Mo4Cr (I4/m), (110) surface, 9.7 Å film
functional: DFT (r2SCAN)
density of states N(E) averaged over approximately E_F ± 0.2 eV: 0.857 states/eV per atom